r2SCAN+rVV10 with HSE06 band edges gives MgBr2/MoSi2N4 bilayer (remark: this method failed a lab check: barrier for holes) a valence band discontinuity ΔE_v (positive if higher in the bottom layer) of 2.10 eV.